Calculated properties

r²SCAN+rVV10 run on TbZnPO [R-3m], (0001) surface (remark: 4f levels left out) finished: CBM depth below vacuum (semi-local functional) = 2.91 eV, ionization potential (semilocal DFT) = 4.44 eV
r2SCAN meta-GGA run on LiSc2GaO [P4/mmm], (100) surface finished: surface energy γ = 1.47 J/m²
HSE06 hybrid DFT run on Ca9Ge5 [No. 176] finished: calculated energy band gap = 0.55 eV
r2SCAN meta-GGA run on brownmillerite-type Sr2MnGaO5 finished: calculated energy band gap = 1.18 eV